Compound & Space group & System & Theory & Result \\
\hline
MoAg$_2$Br$_6$ & - & $\mathrm{Mo_{Ag}}^{0}$ in a sheet, periodic cell with 36 atoms & r²SCAN & DOS near E$_F$ (about ±0.4 eV) 0.466 states/eV per atom; degree of spin polarisation around E$_F$ 70.78 %; net μ$_{spin}$ per cell 13 μ_B; maximum spin magnetic moment on a single atom 2.427 μ_B \\
Fe2NiGa & P4/mmm & - & optB88-vdW & DOS near E$_F$ (about ±0.4 eV) 0.773 states/eV per atom; degree of spin polarisation around E$_F$ -43.86 %; maximum spin magnetic moment on a single atom 2.297 μ_B \\
tetragonal IrBa$_2$O$_4$ & I4/mmm & $\mathrm{S_{O}}$ (next to 1 Ir), 1-in-20 replacement & PBEsol & DOS near E$_F$ (about ±0.4 eV) 0.468 states/eV per atom \\
orthorhombic Ni$_3$CuSr$_2$Sb$_4$ & C222 & - & LDA & DOS near E$_F$ (about ±0.4 eV) 0.493 states/eV per atom \\
monoclinic Ta$_6$Y$_3$ON$_{11}$ & Cm & two solute atoms far from each other & HSE06 & DOS near E$_F$ (about ±0.4 eV) 0.170 states/eV per atom \\
tetragonal Ag$_2$La$_5$Sb & I4/mcm & $\mathrm{Vac_{La}}^{0}$ (12-fold site), periodic cell with 32 atoms & r²SCAN & DOS near E$_F$ (about ±0.4 eV) 1.160 states/eV per atom \\
tetragonal ordered Mg$_{0.5}$Zn$_{0.5}$Sc & P4mm & $\mathrm{N_{i}}^{0}$, periodic cell with 32 atoms & r²SCAN & DOS near E$_F$ (about ±0.4 eV) 0.830 states/eV per atom \\
monoclinic ZrHfAs$_2$S$_2$ & C2 & - & r²SCAN & DOS near E$_F$ (about ±0.4 eV) 0.162 states/eV per atom \\
cubic AgPtNb$_6$ & Pm$\bar{3}$ & $\mathrm{Au_{Pt}}$, 1-in-4 replacement & HSE06 & DOS near E$_F$ (about ±0.4 eV) 0.883 states/eV per atom \\
HfZr3N2 & Amm2 & C substituting for N (next to 1 Hf and 5 Zr), 1 in 8 & HSE06 & DOS near E$_F$ (about ±0.4 eV) 0.355 states/eV per atom \\
tetragonal PtMo$_2$Ti$_3$ & P4/mmm & - & OFR2 & DOS near E$_F$ (about ±0.4 eV) 0.992 states/eV per atom \\
orthorhombic MoSi$_2$ & Pnma & $\mathrm{Al_{Si}}$ (10-fold site), 1-in-16 replacement & optB86b-vdW & DOS near E$_F$ (about ±0.4 eV) 0.169 states/eV per atom \\